| Formula | Symmetry | Case | Functional | Eu isomer shift relative to EuF₃ [mm/s] |
|---|---|---|---|---|
| RbEuS₂ | R3̄m | 151Eu Mössbauer resonance | r2SCAN+rVV10 | -2.0 |